DFT results

compound	case	functional	remark	result
Ta(NtBu)(NEt2)3 adsorbed on Si(100)-(2×1), with one H on each dimer atom	molecularly adsorbed at 0.42 per nm²	HSE06-D3//r²SCAN+rVV10	not checked against measurements	adsorption energy (negative if bound) -0.93 eV
hexafluoroacetylacetone (enol) adsorbed on bare AlN(10-10)	coverage 1.08 per nm², reacted: split into C5H2O2F5 (on Al and N) and F (on Al), 1 O-H and 1 C-F bonds opened and 1 O-H bond formed	r²SCAN+rVV10	not checked against measurements; other products may be lower	reactive adsorption energy from the gas (negative if exothermic) -5.48 eV
gas-phase reaction Zn(dmap)2 → Zn(dmap) + dmap	dmap: 1-dimethylamino-2-propoxo	a collision-limit estimate on CCSD(T)//PBE0-D3(BJ)	not checked against measurements	log10 of an upper bound on the high-pressure rate constant in s⁻¹ (200 °C) -27.9; log10 of an upper bound on the high-pressure rate constant in s⁻¹ (300 °C) -19.2; log10 of an upper bound on the high-pressure rate constant in s⁻¹ (400 °C) -13.1
bare α-Al₂O₃ surface with (0001) orientation	reaction MoF6 → MoF5* + F* (dissociative adsorption), 1.37 nm² supercell	r²SCAN+rVV10	other bonds change too	zero-point correction to the reaction energy (from the separated reactants to the product) 0.03 eV